r2SCAN+rVV10 gives the reaction Si-O + H2O → Si-OH + H-O of one molecule with one Si-O bond in methyl-terminated OSG (SiCOH) with Me/Si ≈ 0.33 (Si30C10O55H30 cell) (TS, one representative site with initial d(Si–O) = 1.6 Å and ∠Si–O–Si = 145°, attacked Si neighbors 4 O, leaving O neighbors 2 Si) (remark: the glass is a bond-switching model) an atoms-in-molecules (AIM) charge on the Si undergoing attack of 3.27 e, a Bader charge q(O) of the leaving atom of -1.53 e, an atoms-in-molecules (AIM) net charge of the molecule's oxygen of -1.42 e and an atoms-in-molecules (AIM) net charge of the transferred hydrogen of 0.64 e.
HSE06 hybrid DFT predicts that a P dopant on a C site paired with a H interstitial in 4H-SiC [P6_3mc, no. 186] (ground-state structure at each charge state q) (remark: the pair may not be bound; not checked against measurements) has a thermodynamic transition level ε(+2/0) relative to the valence band maximum at a hydrostatic volumetric strain of -1.5% of 1.125 eV, a defect level E(+2/0) − E_v, (001) biaxial strain of -2% of 1.043 eV, a defect level E(+2/0) − E_v, (001) biaxial strain of +2% of 1.027 eV, a Fermi level above E_V at which the stable charge state changes between +2 and 0, for the lowest-energy defect orientation at -1% strain under uniaxial stress along [100] of 1.061 eV and a Fermi level above E_V at which the stable charge state changes between +2 and 0, for the lowest-energy defect orientation at +1% strain under uniaxial stress along [100] of 1.091 eV.
r2SCAN meta-GGA gives cubic W [Im-3m, no. 229] (pure shear stress on the (123) plane in the [-1-11] direction) a relative volume change at 19.2% shear strain of 1.3 % and a relative volume change at 21% shear strain of 1.5 %.
r2SCAN+rVV10 gives In_6 on H-terminated Si(100)-(2×1), one H per dimer atom (remark: this method missed its lab check; reactions weren't searched for, so a lower one may exist) an energy of a surface-bond-breaking form relative to the ground-state intact form of -0.08 eV.
r2SCAN + a Boltzmann size-effect model gives L12 Pt3Ag [Pm-3m, no. 221] ((001) single crystal, transport along [100], fully diffuse surface scattering (p = 0)) (remark: not checked against measurements; its bulk resistivity comes from a calculation that missed its lab check) a resistivity at 295 K for a film thickness of 5 nm of 15.8 μΩ-cm, a resistivity at 295 K for a film thickness of 10 nm of 12.9 μΩ-cm and a resistivity at 295 K for a film thickness of 20 nm of 11.1 μΩ-cm.
one-shot HSE06 on r2SCAN+rVV10 orbitals and geometries predicts that a free-standing (-101) film of 8 cation layers cut from monoclinic (P21/c) Hf0.5Zr0.5O2 (Hf and Zr in alternate planes, at +1.5% biaxial strain, bare) (remark: not checked against measurements; the k-mesh can miss a band edge) has a mean IE of the two faces of 7.38 eV, an electron affinity χ (two-surface average) of 1.59 eV and a theoretical band-gap energy (counting any surface states) of 5.79 eV.
PBEsol on r2SCAN geometries gives vacancy-mediated migration of Ta in cubic HfN (hafnium nitride) [Fm-3m, no. 225] (Hf-site substitutional–vacancy pair, vacancy also on the Hf site) (remark: not checked against measurements; activation energies built on it missed their lab check) a barrier to long-range 3D migration of 4.84 eV and an energy of the highest solute–vacancy exchange transition state above the lowest-energy solute–vacancy pair of 4.84 eV.
LAK on r2SCAN geometries predicts that a Ga atom (bonded to 5 O; 3.52 Å from the defect) at an O vacancy (charge 0; the missing O was bonded to 3 In and 1 Zn; nearest metals In at 1.4 Å, In at 2.0 Å, In at 2.7 Å, Zn at 2.7 Å and Ga at 3.1 Å) in amorphous InGaZnO4 generated with a cooling rate of 3 K/ps (remark: such values missed their lab check; a learned potential made the glass; it may ionize in a larger cell; the sign means little, as η is near 1) has a ⁷¹Ga NMR quadrupolar coupling parameter C_Q of 17.3 MHz.